Computed values

PBEsol predicts that Ca3Pt2AuAs3 (calcium platinum gold arsenide) (P-6m2, No. 187) has a theoretical density of 8.10 g/cm³ and a DOS(EF) of 0.50 per eV per atom.